Computed values

Ba₁₃Mg₂ (P1̄) | DFT (r2SCAN) | shortest Ba–Mg bond length: 3.68 angstrom | minimum Ba–Ba interatomic distance: 4.16 angstrom
CuP₄Se₃I (Cmce) | r²SCAN+rVV10 | minimum P–P interatomic distance: 2.22 angstrom | shortest Cu–P bond length: 2.24 angstrom | shortest P–Se bond length: 2.24 angstrom | shortest Cu–I bond length: 2.62 angstrom
La₃Mg₂Ag₄ (C2/m) | DFT (r2SCAN) | shortest Mg–Ag bond length: 2.83 angstrom | shortest La–Ag bond length: 3.13 angstrom
Tl3Nd3NpS8 (R-3m) | r²SCAN+rVV10 | shortest Np–S bond length: 2.71 angstrom | shortest Nd–S bond length: 2.83 angstrom | shortest Tl–S bond length: 3.23 angstrom
BaLaRh₂In₄ (Amm2) | DFT (r2SCAN) | shortest La–Rh bond length: 2.64 angstrom | shortest Ba–Rh bond length: 2.81 angstrom | shortest Rh–In bond length: 2.81 angstrom
La₃Ni₂Rh₂Si₄ (Immm) | DFT (r2SCAN) | shortest Ni–Si bond length: 2.35 angstrom | minimum Si–Si interatomic distance: 2.40 angstrom | shortest Rh–Si bond length: 2.42 angstrom | shortest La–Rh bond length: 3.16 angstrom | shortest La–Si bond length: 3.18 angstrom
Nb₂RuPt (P4/mmm) | DFT (r2SCAN) | shortest Nb–Pt bond length: 2.80 angstrom | shortest Nb–Ru bond length: 2.80 angstrom
Na₄SeO₅ (I4) | DFT (r2SCAN) | shortest Se–O bond length: 1.70 angstrom | shortest Na–O bond length: 2.27 angstrom
CrVI₄ (P1̄) | r²SCAN+U+rVV10 | shortest Cr–I bond length: 2.76 angstrom | shortest V–I bond length: 2.85 angstrom
BaLuAgTe₃ (Cmcm) | r²SCAN+rVV10 | shortest Ag–Te bond length: 2.77 angstrom | shortest Lu–Te bond length: 3.06 angstrom | shortest Ba–Te bond length: 3.46 angstrom
Ba2CdGa7 (P-4m2) | DFT (r2SCAN) | minimum Ga–Ga interatomic distance: 2.61 angstrom | shortest Cd–Ga bond length: 2.73 angstrom | shortest Ba–Ga bond length: 3.49 angstrom
Y₅In₂Bi (I4/mcm) | DFT (r2SCAN) | minimum In–In interatomic distance: 3.12 angstrom | shortest Y–In bond length: 3.16 angstrom | shortest Y–Bi bond length: 3.39 angstrom
Tl₃Bi₂SbSe₆ (C2/m) | r²SCAN+rVV10 | shortest Sb–Se bond length: 2.90 angstrom | shortest Bi–Se bond length: 2.95 angstrom | shortest Tl–Se bond length: 3.22 angstrom
La₂ZnPtO₆ (R3̄) | DFT (r2SCAN) | shortest Pt–O bond length: 2.02 angstrom | shortest Zn–O bond length: 2.06 angstrom | shortest La–O bond length: 2.39 angstrom
Ti₃VRh₁₂ (P4/mmm) | DFT (r2SCAN) | minimum Rh–Rh interatomic distance: 2.65 angstrom | shortest V–Rh bond length: 2.65 angstrom | shortest Ti–Rh bond length: 2.68 angstrom
LiHoSn (P6₃mc) | DFT (r2SCAN) | shortest Li–Sn bond length: 2.69 angstrom | shortest Li–Ho bond length: 3.09 angstrom
Sc₄Pd₂PtZn (R3̄m) | DFT (r2SCAN) | shortest Sc–Pd bond length: 2.81 angstrom | shortest Sc–Pt bond length: 2.81 angstrom | shortest Sc–Zn bond length: 2.87 angstrom
Mg₁₄InSn (P4/mmm) | DFT (r2SCAN) | shortest Mg–In bond length: 3.15 angstrom | minimum Mg–Mg interatomic distance: 3.15 angstrom | shortest Mg–Sn bond length: 3.16 angstrom
C₁₅H₁₂S₄ (P2₁2₁2) | r²SCAN+rVV10 | shortest C–H bond length: 1.08 angstrom | minimum C–C interatomic distance: 1.38 angstrom | shortest C–S bond length: 1.65 angstrom
Mg₅Au₃ (P6₃/mcm) | DFT (r2SCAN) | shortest Mg–Au bond length: 2.71 angstrom | minimum Mg–Mg interatomic distance: 2.80 angstrom
Ca₂Pd₅Cu₂Ag (P4/mbm) | DFT (r2SCAN) | shortest Pd–Cu bond length: 2.51 angstrom | shortest Ca–Cu bond length: 2.68 angstrom | shortest Pd–Ag bond length: 2.82 angstrom
Ni8BP2 (C2/m) | DFT (r2SCAN) | shortest Ni–B bond length: 2.11 angstrom | shortest Ni–P bond length: 2.13 angstrom
CoGaAsO (P4/nmm) | DFT (r2SCAN) | shortest Ga–O bond length: 2.00 angstrom | shortest Co–As bond length: 2.28 angstrom
dinickel boride (Pnma) | DFT (r2SCAN) | shortest Ni–B bond length: 2.02 angstrom
manganese bismuth telluride (C2/m) | r²SCAN+rVV10 | shortest Mn–Te bond length: 2.79 angstrom | shortest Bi–Te bond length: 2.95 angstrom
V₃Rh₃Pd₂ (Pmmm) | DFT (r2SCAN) | shortest V–Rh bond length: 2.63 angstrom | shortest V–Pd bond length: 2.68 angstrom | shortest Rh–Pd bond length: 2.70 angstrom
Mg₃₀MnCrO₃₂ (P4/mmm) | r²SCAN+U | shortest Mg–O bond length: 1.99 angstrom | shortest Cr–O bond length: 2.10 angstrom | shortest Mn–O bond length: 2.16 angstrom
ferroelectric Pb₅Al₃F₁₉ | DFT (r2SCAN) | shortest Al–F bond length: 1.78 angstrom | shortest Pb–F bond length: 2.34 angstrom
RbCoMoCl₆ (C2) | r²SCAN+U+rVV10 | shortest Co–Cl bond length: 2.45 angstrom | shortest Mo–Cl bond length: 2.47 angstrom | shortest Rb–Cl bond length: 3.23 angstrom
MgGeIrO₆ (P3̄1c) | DFT (r2SCAN) | shortest Ge–O bond length: 1.89 angstrom | shortest Ir–O bond length: 1.93 angstrom | shortest Mg–O bond length: 2.13 angstrom
RaAlSi4O3N5 (Cmc21) | DFT (r2SCAN) | shortest Si–O bond length: 1.61 angstrom | shortest Si–N bond length: 1.64 angstrom | shortest Al–O bond length: 1.76 angstrom | shortest Ra–O bond length: 2.88 angstrom
C₁₂H₁₀Br₂Te (I4₁) | r²SCAN+rVV10 | shortest C–H bond length: 1.08 angstrom | minimum C–C interatomic distance: 1.39 angstrom | shortest C–Te bond length: 2.14 angstrom | shortest Te–Br bond length: 2.70 angstrom